{"formula": "cubic Zn4SeS3", "sg": "P-43m", "case": "As_Zn defect, ordered phase of the alloy", "xc": "G0W0@r²SCAN + r²SCAN relaxation energies", "remark": "a charge may not be stable; the host's gap may be too narrow; not converged with the cell's size; not checked against measurements", "transition level above valence band (+2/+1) [eV]": 0.38}
{"formula": "single interstitial W atom in a-GeS2", "case": "ground-state site in each structural model, averaged over models", "xc": "DD-PBE0 on r²SCAN geometries", "remark": "not checked against measurements; a learned potential made the glass; charge or spin leaves the guest in some cells; the guest binds to a flaw of the glass in some cells; an electronic state is unsure", "transition level above valence band (+2/+1) [eV]": 0.62}
{"formula": "α-aluminum oxide", "sg": "R-3c", "case": "(La_Al–La_Al) defect complex, energetically preferred configuration in each charge state", "xc": "DD-r²SCAN", "remark": "not checked against measurements", "transition level above valence band (0/-1) [eV]": 9.32, "pressure coefficient of the transition level's height above the valence band (0/-1) [meV/GPa]": 21, "pressure coefficient of the transition level's depth below the conduction band (0/-1) [meV/GPa]": 29}
{"formula": "cubic MgO (magnesium oxide)", "sg": "Fm-3m", "case": "Os_Mg defect, total magnetization (μB): 0 for q = 0, 1 for q = -1", "xc": "DFT (r2SCAN)", "remark": "this method missed its lab check", "transition level above valence band (0/-1) [eV]": 5.65, "transition level below conduction band (0/-1) [eV]": 0.04}
{"formula": "diamond-cubic Ge", "sg": "Fd-3m", "case": "Sb on Ge's site next to a vacancy of Ge, in its lowest form at each charge", "xc": "hybrid DFT (HSE06)", "remark": "the spin is unsure", "transition level above valence band (-1/-2) [eV]": 0.42, "pressure coefficient of the transition level's height above the valence band (-1/-2) [meV/GPa]": -2, "pressure coefficient of the transition level's depth below the conduction band (-1/-2) [meV/GPa]": 53}
{"formula": "an extra Nb atom in hydrogenated amorphous silicon nitride (SiN:H) with 20% H", "case": "mean over cells' lowest sites", "xc": "r²SCAN+rVV10 on r²SCAN geometries", "remark": "not checked against measurements; the glass is a bond-switching model; the guest binds to a flaw of the glass in some cells", "transition level above valence band (+3/+2) [eV]": 0.59}
{"formula": "single extra Mg atom in B- and P-containing silicate glass (BPSG) with 3 B and 2 P per 14 Si", "case": "ground-state site in each structural model, averaged over models", "xc": "r²SCAN+rVV10 on r²SCAN geometries", "remark": "not checked against measurements; the glass is a bond-switching model", "transition level above valence band (+2/0) [eV]": 2.66}
{"formula": "an extra Ti atom in porous organosilicate glass (SiCOH) with two methyl groups to three Si", "case": "mean over cells' lowest sites", "xc": "HSE06 on r²SCAN geometries", "remark": "not checked against measurements; the glass is a bond-switching model", "transition level above valence band (+2/+1) [eV]": 3.32, "transition level above valence band (+1/0) [eV]": 4.29}
{"formula": "monoclinic YAl3N4", "sg": "Cm", "case": "Pd_Y defect, ordered phase of the alloy", "xc": "DD-RSH-CAM", "remark": "less sure for a partly filled d or f shell", "transition level above valence band (+3/+1) [eV]": 0.97, "transition level below conduction band (+3/+1) [eV]": 3.29, "transition level above valence band (+1/0) [eV]": 1.38, "transition level below conduction band (+1/0) [eV]": 2.88, "transition level above valence band (0/-1) [eV]": 2.22, "transition level below conduction band (0/-1) [eV]": 2.04}
{"formula": "zinc-blende gallium arsenide", "case": "(Si_As–v_As) defect complex, energetically preferred configuration in each charge state", "xc": "hybrid DFT (HSE06)", "remark": "the pair may not be bound", "transition level above valence band (0/-2) [eV]": 1.07, "pressure coefficient of the transition level's height above the valence band (0/-2) [meV/GPa]": -54, "pressure coefficient of the transition level's depth below the conduction band (0/-2) [meV/GPa]": 171}
{"formula": "an extra Au atom in amorphous InGaZnO4", "case": "mean over cells' lowest sites", "xc": "PBEsol on r²SCAN geometries", "remark": "not checked against measurements; a learned potential made the glass", "transition level above valence band (+3/+1) [eV]": 0.15}
{"formula": "tetragonal Al2SbAs", "sg": "P-4m2", "case": "Fe_i defect, ordered phase of the alloy", "xc": "r²SCAN+rVV10 with HSE06 band edges", "remark": "a lower state may be missing; spin-orbit coupling matters here, and is left out; less sure for a partly filled d or f shell", "transition level above valence band (+1/0) [eV]": 1.12, "transition level below conduction band (+1/0) [eV]": 0.21}